{"compound": "the reaction CCHCC* → CCHC* + C* on Ir(211)", "method": "RPBE//rev-vdW-DF2", "activation energy from the adsorbed reactant [eV]": 1.48}